DFT results

compound & case & theory & remark & result \\
\hline
gaseous ZrI3 & name: zirconium triiodide & CCSD(T)//ωB97X-D3(BJ) & - & vertical ionization potential 7.41 eV \\
gaseous dmbd & name: 2,3-dimethyl-1,3-butadiene & ωB97M-V//ωB97X-D3(BJ) & - & vertical ionization potential 8.65 eV; adiabatic ionization energy (AIE) 8.38 eV \\
gaseous GaMe(OiPr) & name: isopropoxo(methyl)gallium & B2GP-PLYP-D3(BJ)//ωB97X-D3(BJ) & not checked against measurements & vertical ionization potential 7.28 eV; adiabatic ionization energy (AIE) 6.29 eV; vertical electron affinity EA_v 0.90 eV; adiabatic electron affinity Eea 1.45 eV; vertical detachment energy of the anion 1.74 eV \\
gaseous SnF(dmamp) & name: (1-dimethylamino-2-methyl-2-propoxo)fluorotin & PBE0-D3(BJ)//ωB97X-D3(BJ) & not checked against measurements & vertical ionization potential 8.49 eV; adiabatic ionization energy (AIE) 8.11 eV; AEA with rearrangement upon electron attachment 0.23 eV; anion VDE (rearranged anion structure) 1.17 eV \\
gaseous Mo(CO)(NH3) & name: ammine(carbonyl)molybdenum & ωB97M-V//ωB97X-D3(BJ) & not checked against measurements & vertical ionization potential 5.59 eV; adiabatic ionization energy (AIE) 5.25 eV \\
gaseous AlH2(hmds) & name: (bis(trimethylsilyl)amido)dihydridoaluminium & PBE0-D3(BJ)//ωB97X-D3(BJ) & - & vertical ionization potential 8.52 eV \\
gaseous TiF2(NH2) & name: amidodifluorotitanium & B2GP-PLYP-D3(BJ)//ωB97X-D3(BJ) & not checked against measurements & vertical ionization potential 8.23 eV; adiabatic ionization energy (AIE) 8.05 eV; vertical electron affinity EA_v 0.36 eV \\
gaseous TaOBr2 & name: dibromooxotantalum & r2SCAN-D4//ωB97X-D3(BJ) & not checked against measurements & vertical ionization potential 8.93 eV; adiabatic ionization energy (AIE) 8.44 eV; vertical electron affinity EA_v 1.67 eV; adiabatic electron affinity Eea 1.83 eV; vertical detachment energy of the anion 1.92 eV \\
gaseous ReO3Br & name: bromotrioxorhenium & ωB97M-V//ωB97X-D3(BJ) & not checked against measurements & vertical ionization potential 11.94 eV; adiabatic ionization energy (AIE) 11.82 eV; adiabatic electron affinity Eea 2.13 eV \\
gaseous BiOCl & name: chlorooxobismuth & PBE0-D3(BJ)//ωB97X-D3(BJ) & not checked against measurements & vertical ionization potential 9.85 eV; adiabatic ionization energy (AIE) 9.44 eV; vertical electron affinity EA_v 1.84 eV; adiabatic electron affinity Eea 2.11 eV; vertical detachment energy of the anion 2.22 eV \\
gaseous PCl2(OSiMe3) & name: dichloro(trimethylsiloxy)phosphine & ωB97M-V//ωB97X-D3(BJ) & not checked against measurements & vertical ionization potential 9.79 eV; adiabatic ionization energy (AIE) 8.88 eV; adiabatic electron affinity Eea 0.88 eV; vertical detachment energy of the anion 3.11 eV \\
gaseous SMe & name: methanethiyl radical & B2GP-PLYP-D3(BJ)//ωB97X-D3(BJ) & not checked against measurements & vertical ionization potential 9.19 eV; vertical electron affinity EA_v 1.68 eV; vertical detachment energy of the anion 1.76 eV \\
gaseous PbOF2 & name: difluorooxolead & PBE0-D3(BJ)//ωB97X-D3(BJ) & not checked against measurements & vertical ionization potential 11.06 eV; adiabatic ionization energy (AIE) 10.79 eV; vertical electron affinity EA_v 2.57 eV; adiabatic electron affinity Eea 4.10 eV \\
gaseous MoF4(NH2) & name: amidotetrafluoromolybdenum & r2SCAN-D4//ωB97X-D3(BJ) & not checked against measurements & vertical ionization potential 9.31 eV; adiabatic ionization energy (AIE) 9.10 eV; vertical electron affinity EA_v 1.46 eV; adiabatic electron affinity Eea 2.16 eV; vertical detachment energy of the anion 2.61 eV \\
gaseous [AlMe2Cl]2 & name: chlorodimethylaluminium dimer & CCSD(T)//ωB97X-D3(BJ) & - & vertical ionization potential 9.90 eV; adiabatic ionization energy (AIE) 8.96 eV \\
gaseous SiMe(NH2)3 & name: triamino(methyl)silane & B2GP-PLYP-D3(BJ)//ωB97X-D3(BJ) & not checked against measurements & vertical ionization potential 9.04 eV; adiabatic ionization energy (AIE) 8.43 eV \\